DFT results

* HfTe2–ML MoSi2N4 interface: r2SCAN+rVV10 with HSE06 band edges (remark: this method failed a lab check: a barrier's change between two contacts, against spectra) electron barrier height 1.22 eV, hole barrier height 1.157 eV
* NbC on InGaP2(110): r2SCAN with HSE06 band edges (remark: this method failed a lab check: a barrier's change between two contacts on one III–V crystal; this method failed a lab check: a barrier's change between two nitrides or other such compounds on Si or Ge) electron barrier height 0.64 eV, hole barrier height 1.10 eV
* YbHg(100)/IrF3(01-12): r2SCAN+rVV10 shortest nearest-neighbor distance across the interface 2.22 Å, interface dipole Δ -4.01 eV
* Ir(111) on a V2O5(001) (shcherbinaite type) substrate: r2SCAN+rVV10 (remark: this method failed a lab check: a work of adhesion's change between two substrates) work of interfacial separation per unit area 0.80 J m⁻², effective work of adhesion min(W_sep, 2γ_metal) 0.80 J m⁻², wetting angle 136 deg